Simulation summary

Calculations on a free-standing (001) slab of polar orthorhombic (Pca21) HfO2 with 5 cation layers (polar axis [001], no adsorbates, faces labeled by the initial (as-cut) polarization direction) with HSE06 on r2SCAN+rVV10 geometries (remark: not checked against measurements; the film left that phase as it relaxed, and what it became depends on the search; the k-mesh can miss a band edge) yield an ionization potential E_vac − E_VBM at the positively polarized surface of 8.17 eV, an ionisation energy I of the surface with negative bound charge of 8.20 eV, an E_vac − E_CBM at the positive polar face of 2.89 eV, a P− surface electron affinity of 2.92 eV and a calculated E_gap (counting any surface states) of 5.28 eV.
Calculations on a Pbcn ZrO2 (110) slab in vacuum (3 cation layers) (orientation given in the axes of a 5.0 × 5.6 × 5.2 Å cell, both faces clean) with HSE06 on r2SCAN+rVV10 geometries (remark: this method missed its lab check; the Pbcn crystal isn't quite a minimum; it may have no barrier to the lower form; only metastable; the k-mesh can miss a band edge) yield an IP (bulk VBM, average of both sides) of 7.36 eV.
Calculations on a free-standing (011) slab of polar orthorhombic (Pca21) Hf0.5Zr0.5O2 with 8 cation layers (polarization along c, alternating Hf and Zr planes, 1 F⁻ adsorbed on the positive surface and as many O replaced by F on the negative surface per 37 Å² cell) with one-shot HSE06 on r2SCAN+rVV10 orbitals and geometries (remark: not checked against measurements; the k-mesh can miss a band edge) yield an ionization potential E_vac − E_VBM at the positively polarized surface of 9.03 eV, an ionisation energy I of the surface with negative bound charge of 7.00 eV, an E_vac − E_CBM at the positive polar face of 3.70 eV, a P− surface electron affinity of 1.67 eV and a calculated E_gap (counting any surface states) of 5.33 eV.